Calculated properties

Crystal & Symmetry & Functional & Remark & net spin moment [μ_B/atom] \\
\hline
calcium manganese molybdenum oxide (Ca$_2$MnMoO$_6$) & P-1, #2 & r2SCAN+U & the magnetic order is undecided & 0.00 \\